Simulation summary

MnSb2O6 (P42/mnm) was studied in r²SCAN+U, where its formation energy from the elements equals -1.78 eV per atom.

IrSr8Ba6 (R-3) was studied in r2SCAN meta-GGA, where its formation energy from the elements equals -0.07 eV per atom.

Be (Im-3m) was studied in r2SCAN meta-GGA, where its formation energy from the elements equals 0.10 eV per atom.

Within r2SCAN meta-GGA, AlMg15 (P-6m2) is found to have a formation energy from the elements of 0.01 eV per atom.

Within r²SCAN+rVV10, C10H9Cl2N3Zn (P-1) is found to have a formation energy from the elements of -0.21 eV per atom.

Rh3Ni2Cr (Cmmm) was studied in r2SCAN meta-GGA, where its formation energy from the elements equals -0.03 eV per atom.

Within r2SCAN meta-GGA, IrK2RbH6 (Fm-3m) is found to have a formation energy from the elements of -0.45 eV per atom.

Mo2LiNa3O6 (P-1) was studied in r²SCAN+U, where its formation energy from the elements equals -2.05 eV per atom.

Within r2SCAN meta-GGA, ZnAu3Ca2 (Pmm2) is found to have a formation energy from the elements of -0.71 eV per atom.

Within r2SCAN meta-GGA, Sc2YSe (Cmcm) is found to have a formation energy from the elements of -0.90 eV per atom.

LaTlP2Se6 (P2_1/c) was studied in r²SCAN+rVV10, where its formation energy from the elements equals -0.83 eV per atom.

Within r2SCAN meta-GGA, MoFe11C4 (P1) is found to have a formation energy from the elements of 0.18 eV per atom.

Within r²SCAN+rVV10, Ga2MgTe4 (I-42m) is found to have a formation energy from the elements of -0.55 eV per atom.

Within r2SCAN meta-GGA, PuCuSrS4 (P2_1/m) is found to have a formation energy from the elements of -1.54 eV per atom.

Within r2SCAN meta-GGA, MnFeZn (I4mm) is found to have a formation energy from the elements of 0.01 eV per atom.

ZnRhCa2 (Amm2) was studied in r2SCAN meta-GGA, where its formation energy from the elements equals -0.40 eV per atom.